Calculated properties

Compound  Space group  System  Functional  Remark  Result
gaseous Co(C2Me2)(CO)2(NO)  -  name: (2-butyne)dicarbonyl(nitrosyl)cobalt  ωB97M-V//ωB97X-D3(BJ)  not checked against measurements; spin-contaminated  vertical ionization energy 7.30 eV; adiabatic ionization energy 6.57 eV; adiabatic electron affinity 0.89 eV
reaction Ti(CH3CH(CH3)O)3(CH3C(CH3)O)* → Ti(CH3CH(CH3)O)3* + CH3C(CH3)O* on Si/Ti-terminated C54-TiSi2(131) (axes a < b < c)  -  -  optB88-vdW//rev-vdW-DF2  the same calculation in rev-vdW-DF2 missed its lab check  activation barrier from the adsorbed reactant 0.81 eV
F-terminated monoclinic HfO2(001) (7.6 bridging F/nm²)  -  Ge atom (bonded to 4 H) of intact adsorbed GeH4, areal coverage of 0.95 per square nanometer  r²SCAN ΔSCF on r²SCAN+rVV10 geometries  its lab check passed, but had no case like this; one of several forms of this termination; the surface is metastable, as it has a lower form; a 3p hole stands in for the 3d one  core-level Ge 3d5/2 binding energy (from the vacuum level of the adsorbate-free surface, calibrated to one measured line) 36.60 eV
Mn solute at the bcc Mo Σ17(530)[001] STGB  -  substituted for Mo, areal solute concentration 3.46 atoms/nm²  PBEsol + Landauer transport  the same calculation in r2SCAN missed its lab check on pure metals' clean boundaries; what a magnetic solute adds depends strongly on the functional; the functionals differ on the solute's moment; may not be converged; its magnetic state is unsure  specific resistance of one spin channel alone (spin up) 1.51 fΩ m²; specific resistance of one spin channel alone (spin down) 1.51 fΩ m²
pristine Ru(0001)  -  N atom (bonded to C and W, and to Ru of the surface) of intact adsorbed W(NtBu)2(NMe2)2, areal coverage of 0.63 per square nanometer  RPBE ΔSCF on r²SCAN+rVV10 geometries  not checked against measurements; partly dissociated, with a bond stretched by over 18%; at best metastable, as a reacted form is lower  core-level N 1s binding-energy shift (relative to N bonded to C and W in gaseous W(NtBu)2(NMe2)2, after adding the adsorbate-free surface's work function) 0.03 eV
the reaction TiCl4(g) + 7/4 N2H4(g) → TiN(s) + 3/4 N2(g) + 4 HCl(g) + NH3(g)  -  -  RPBE//rev-vdW-DF2  this method missed its lab check, putting depositions too far uphill  electronic reaction energy 0.12 eV; reaction free energy with each gas at 1 bar (200 °C) -2.20 eV; reaction free energy with each gas at 1 bar (300 °C) -2.58 eV; reaction free energy with each gas at 1 bar (400 °C) -2.96 eV
F adatom on Pd(100)  -  -  RPBE  the same calculation in r2SCAN+rVV10 missed its lab check on barriers; the slab's magnetism may be an artefact  hopping diffusion barrier in the easiest direction 0.109 eV
Zr at the coincidence interface of Cu(001) with TiN(001)  -  one solute atom per 0.83 nm², matched at 13:9 surface cells, rotated by 33.7°, TiN strained by 1.5% and 1.5%  r2SCAN  this method missed its lab check; an idealized interface, with no sites tried inside the TiN  Rice-Wang change in the work of separation per solute atom (negative if embrittling) (solute on the Cu fracture surface) 0.96 eV; change in the work of separation per area (solute on the Cu fracture surface) 0.19 J/m²
MgZn3Se4  P-43m  B on Zn's site, an ordered alloy  r2SCAN  -  Bader charge of the B atom (defect charge +1) 0.80 e; Bader charge of the B atom (defect charge -1) 0.38 e
CuI  F-43m  fully relaxed (111)[11-2] shear deformation  r2SCAN  not checked against measurements; another distortion may set in much earlier  engineering shear strain at the peak stress 46.4 %
an adlayer of chd on Rh(100)  -  1.82 nm² cell, chd: 1,3-cyclohexadiene  rev-vdW-DF2  not checked against measurements  mean adsorption energy per adsorbate (negative if bound) (0.6 per nm²) -2.70 eV; mean adsorption energy per adsorbate (negative if bound) (1.7 per nm²) -2.58 eV; mean adsorption energy per adsorbate (negative if bound) (2.2 per nm²) -2.52 eV; mean adsorption energy per adsorbate (negative if bound) (2.8 per nm²) -2.39 eV
gas-phase reaction LaCp2I → LaCp2 + I  -  -  a collision-limit estimate on PBE0-D3(BJ)  not checked against measurements  log10 of an upper bound on the high-pressure rate constant in s⁻¹ (200 °C) -26.1; log10 of an upper bound on the high-pressure rate constant in s⁻¹ (300 °C) -18.6; log10 of an upper bound on the high-pressure rate constant in s⁻¹ (400 °C) -13.3